DFT results

Calculations on orthorhombic Cd(SH)Cl (#31) with r²SCAN yield a mean electron effective mass of 0.33 m_e.